DFT results

rev-vdW-DF2 run on hexagonal Hf₃Al₃C₅ [P6₃/mmc, no. 194] finished: average DOS within approximately ±0.4 eV of the Fermi level = 0.083 states/eV per atom
HSE06@PBE run on Li8GeO6 [P63cm], +1% uniaxial strain along [1-100], other dimensions held finished: calculated smallest direct gap = 5.375 eV